r2SCAN+rVV10 gives the etch step CCl4(g) → CCl3 (near the surface, with no covalent bond to it) + Cl (on 1 Si), where the CCl3 is held as a cation (CCl4 breaking its C-Cl bond) on β-Si3N4(0001) surface without terminating groups (lateral cell size: 1.50 nm²) (remark: the surface is metastable, as it has a lower form) an E_HOMO (slab, before reaction, vs. vacuum) of -6.21 eV, a LUMO level of the slab before the etch step (E_vac = 0) of -3.34 eV and a shift in the cell's outward dipole moment in the adsorbed-product state, referenced to the surface before the step of 0.60 e Å. rev-vdW-DF2 predicts that the reaction TiCl3* → TiCl2* + Cl* on Si/Ti-terminated C54-TiSi2(131) (axes a < b < c) (remark: this method missed its lab check) has a transition-state energy relative to the adsorbed reactant of 0.72 eV. r²SCAN gives substitutional chromium on the titanium site in anatase TiO2 [I4_1/amd] (lowest-energy structure taken separately for each charge) (remark: the supercell may bias an open shell's anisotropy; not checked against measurements) a strain derivative of the defect formation energy, dE_f/dε, for biaxial tension in the (001) plane, q = +1, E_F at the VBM of 56 meV/%, a minimum ∂E_form/∂ε over orientations, uniaxial tension along [100] with lateral relaxation, charge state +1, Fermi level at E_v of -3 meV/% and a max. dE_f/dε over orientations (uniaxial stress ∥ [100], tensile ε > 0, q = +1, E_F = E_VBM) of 48 meV/%. HSE06 (relaxed in HSE06) predicts that nitrogen substituting for oxygen in amorphous indium gallium zinc oxide (In:Ga:Zn = 3:1:1) (on O site, pre-defect bond distances to Ga/In/In = 1.83/2.07/2.20 Å) (remark: a learned potential made the glass; not checked against measurements, and a related check on crystals missed; the RPA puts such levels lower in energy; one site in one model) has a (+1/−1) thermodynamic transition level below the conduction band edge of 0.42 eV. r2SCAN+rVV10 gives Si(100)-(2×1) with one H on each dimer atom and adsorbed NO (non-dissociative adsorption, θ = 0.85 nm⁻²) (remark: at best metastable, as a reacted form is lower in r2SCAN+rVV10) a total Bader charge summed over the adsorbate atoms, net of nuclear charge of -0.08 e, an adsorption-induced change in vacuum level, ΔE_vac of 0.03 eV and an absolute value of the Hirshfeld magnetic moment on the adsorbate of 0.94 μB. vdW-DF2 predicts that AlCl3 adsorbed on Ru(0001), with a quarter layer of O in hcp hollows (2×2) (coverage 0.99 per nm², intact) (remark: not checked against measurements) has an adsorption energy referenced to half a gas-phase Al2Cl6 molecule of -1.47 eV. r2SCAN on rescaled PBEsol geometries predicts that a free-standing 1.2 nm thick (111) film of Co [Fm-3m] (6 atomic layers) has a density of states at the Fermi level of 0.661 states/(eV atom). r²SCAN gives a Ga atom (bonded to 4 O; 3.42 Å from the defect) at an O vacancy holding two H (charge 0; as two H on metals; the missing O was bonded to 2 In, 1 Ga and 1 Zn; nearest metals In at 2.1 Å, Zn at 2.2 Å, Ga at 2.3 Å, In at 2.6 Å and Zn at 3.0 Å) in amorphous InGaZnO4 (remark: not checked against measurements; a learned potential made the glass; with the core hole its sign may differ) an initial-state Ga 1s core-level binding energy shift relative to the Ga average in the defect-free film of 0.02 eV and a Ga 1s binding energy shift in the initial-state approximation, relative to the same atom without the defect of 0.11 eV.